Calculated properties

## T1-Mo$_{5}$Si$_{3}$ (001) surface, slab: large
RPBE results
RPBE-calculated hydrogen adsorption energy ΔE_H*: -0.68 eV